First-principles data

SbAsTe3 (Pnma), bismuth replacing tellurium (BiTe) (next to 1 As and 2 Sb), sublattice concentration 1/24 / SevenNet-0+D3(BJ) (machine-learned potential) (remark: doubtful: it relaxed to a cell whose proportions differ from the given one's by over 8%) / substitution energy: 0.30 eV
Li2InGaS4 (I-4), Sn substituting for In, 1 in 4 / r²SCAN / substitution energy: 1.78 eV